formula, system, method, total net spin on boron atoms [electrons], total net spin on chromium atoms [electrons], total net spin on nitrogen atoms [electrons]
cubic boron nitride, "Cr substitutional on B (Cr_{B}), charge 0, spin 3/2, about C2v symmetry", DD-PBE0 on HSE06 geometries, 0.18, 2.64, 0.17